Computed values

Task: estimate the LDA result for Cd substituting for Ga (site 5 of 5) in Ga5AlN6 in P3m1 (1 in 20) (remark: doubtful: it includes the strain energy of another functional's geometry).
Answer: energy of substitution 4.08 eV

Task: estimate the PBEsol result for the (100) surface of MnP-type IrSi in Pnma (8.3 Å film).
Answer: mean nearest-neighbour (NN) spacing 2.384 angstrom, slab thickness d between the centres of the outermost atoms 7.277 angstrom and smallest interatomic separation 2.357 angstrom

Task: estimate the r2SCAN result for an As-for-P substitution in InPPd5 in P4/mmm (1 in 4).
Answer: energy of substitution 0.54 eV

Task: estimate the PBEsol result for AsPTa in C2/m.
Answer: bulk elastic modulus 158 GPa